First-principles data

Calculations on a (101)-oriented film of Al5Co2Ni2Pt (about 8 Å thick (on the ordered crystal's own axes)) with GGA-PBEsol yield a WF of 4.2 eV.
Calculations on the (100) surface of CaZrIr2Al (I-4m2) (4.2 Å film) with LDA yield a WF of 2.9 eV.
Calculations on the Al3BaZn (100) surface (I-4m2, no. 119) (6.7 Å film) with r²SCAN yield a WF of 3.4 eV.
Calculations on the (11-20) surface of Ba3SnN (P63/mmc) (11.3 Å film) with vdW-DF3-opt2 yield a WF of 2.6 eV.
Calculations on a (001)-oriented film of Nb11Ta (about 15 Å thick, with W for the outermost Nb) with rev-vdW-DF2 yield a WF of 4.2 eV.
Calculations on the (100) surface of Ba8Ca (I4/mmm) (19.1 Å film) with r2SCAN+rVV10 yield a WF of 2.4 eV.
Calculations on the NZr2 (001) surface (I41/amd, no. 141) (11.9 Å film) with GGA-PBEsol yield a WF of 3.3 eV.
With LDA, we obtain for a (010)-oriented film of Al3Au2NiSc2Zr (about 12 Å thick ({10-10} on the underlying hexagonal axes), with Hg for the outermost Au) a WF of 3.2 eV.
With r²SCAN, we obtain for the Ca2LaZn3 (110) surface (P4/mmm, no. 123) (10.2 Å film) a WF of 3.0 eV.
Calculations on a (110)-oriented film of Au8Cu2Mn (about 8 Å thick (on the ordered crystal's own axes)) with WC yield a WF of 4.8 eV.
With GGA-PBEsol, we obtain for the (110) surface of PdCuZnAl (P4mm) (12.9 Å film) a WF of 4.8 eV.
With GGA-PBEsol, we obtain for the (110) surface of Ti4Fe5Ga (P4/mmm) (8.2 Å film) a WF of 4.6 eV.
With LDA, we obtain for the (101) surface of RhCo (P4/mmm) (10.5 Å film) a WF of 5.4 eV.
With r2SCAN+SOC, we obtain for the (100) surface of V5Mo2 (C2/m) (13.4 Å film) a WF of 3.9 eV.
Calculations on the Nb8W (110) surface (I4/mmm, no. 139) (6.9 Å film) with HSE yield a WF of 4.7 eV.
With HSE, we obtain for the (110) surface of Y4AgZn (P4/mmm) (12.5 Å film) a WF of 3.0 eV.